Simulation summary

crystal; case; functional; remark; result
surface step CHCHCHCHCC* + O* → CCHCHCHCC* + OH* on the (100) face of rhodium; -; harmonic transition-state theory on rev-vdW-DF2; this method missed its lab check on barriers; "log10 k_fwd (s⁻¹ per site, unit coverages) at 200 °C 4.1; log10 k_fwd (s⁻¹ per site, unit coverages) at 300 °C 5.5; log10 k_fwd (s⁻¹ per site, unit coverages) at 400 °C 6.6; base-10 logarithm of the per-site reverse rate constant in s⁻¹ at 300 °C and unit coverages 3.7"
step MoO2Br2* + H* -> MoO2Br* + HBr* on Si-terminated tetragonal MoSi2(112) at 7.3 H per nm² precoverage; 1.24 nm² of surface per periodic cell; harmonic transition-state theory on optB88-vdW//rev-vdW-DF2; "the same calculation in rev-vdW-DF2 missed its lab check on clean surfaces' barriers; the surface itself rearranges; the layer rearranges into a higher form than its reference, and a lower one may exist; may be too fast, as any rise to the separated fragments isn't counted"; "log10 k_fwd (s⁻¹ per site, unit coverages) at 200 °C 0.1; log10 k_fwd (s⁻¹ per site, unit coverages) at 300 °C 2.6; log10 k_fwd (s⁻¹ per site, unit coverages) at 400 °C 4.4"
acetylacetonate deligation of adsorbed Al(acac)(CH3)2 to Al(CH3)2* + acac* on the Mo(111) surface; acac: acetylacetonate; harmonic transition-state theory on optB88-vdW//rev-vdW-DF2; the same calculation in rev-vdW-DF2 missed its lab check on barriers; "log₁₀ of the forward rate constant kf (s⁻¹) at 200 °C 7.2; log₁₀ of the forward rate constant kf (s⁻¹) at 300 °C 8.2; log₁₀ of the forward rate constant kf (s⁻¹) at 400 °C 8.9; base-10 logarithm of the per-site reverse rate constant in s⁻¹ at 300 °C and unit coverages 8.0"
reaction Ta((CH3)3CN)(N(CH3)2)* → Ta(N(CH3)2)* + (CH3)3CN* on Al-terminated Al3Ta(110) precovered with 17.2 Al per nm²; 1.4 nm² of surface per periodic cell; harmonic transition-state theory on rev-vdW-DF2; "this method missed its lab check on clean surfaces' barriers; the surface itself rearranges; the barrier may be too high, as the path starts above the reactants' lowest state; the saddle has no imaginary mode on a rigid slab; a lower path, on which other bonds change too, may exist"; "log₁₀ of the forward rate constant kf (s⁻¹) at 200 °C 4.0; log₁₀ of the forward rate constant kf (s⁻¹) at 300 °C 5.5; log₁₀ of the forward rate constant kf (s⁻¹) at 400 °C 6.5"